According to B3LYP-D4/C-PCM with no outer waters, the aqueous species Ag(OH)₂⁻ (linear complex, total spin 0) has an Ag–OOH distance of 2.081 Å.